Simulation summary

Mg$_{14}$CoGa intermetallic (#38)
functional: r2SCAN
electrons per atom (filled shells, Co 3d): 7.9
band centre from the Fermi level (filled shells, Co 3d): -2.10 eV
electrons per atom (filled shells, Ga 4s): 1.7
band centre from the Fermi level (filled shells, Ga 4s): -6.16 eV
electrons per atom (filled shells, Ga 4p): 3.6
band centre from the Fermi level (filled shells, Ga 4p): -2.62 eV

silver tin chloride (AgSn$_3$Cl$_7$) (#4)
functional: r2SCAN+rVV10
electrons per atom (filled shells, Ag 4d): 9.9
band centre from the valence band top (filled shells, Ag 4d): -2.04 eV
electrons per atom (filled shells, Sn 5s): 1.9
band centre from the valence band top (filled shells, Sn 5s): -4.92 eV
electrons per atom (filled shells, Sn 5p): 1.4
electrons per atom (filled shells, Cl 3p): 5.4

Zr$_3$Pd$_3$Zn$_2$ intermetallic (#193)
functional: r2SCAN
electrons per atom (filled shells, Zr 4d): 3.0
band centre from the Fermi level (filled shells, Zr 4d): -2.06 eV
electrons per atom (filled shells, Pd 4d): 9.2
band centre from the Fermi level (filled shells, Pd 4d): -3.82 eV
electrons per atom (filled shells, Zn 3d): 10
band centre from the Fermi level (filled shells, Zn 3d): -7.20 eV

C$_{10}$H$_{12}$N$_2$O$_3$S (#2)
functional: r2SCAN+rVV10
electrons per atom (filled shells, C 2p): 2.8
band centre from the valence band top (filled shells, C 2p): -5.16 eV
electrons per atom (filled shells, H 1s): 0.6
band centre from the valence band top (filled shells, H 1s): -5.87 eV
electrons per atom (filled shells, O 2p): 4.4
band centre from the valence band top (filled shells, O 2p): -3.79 eV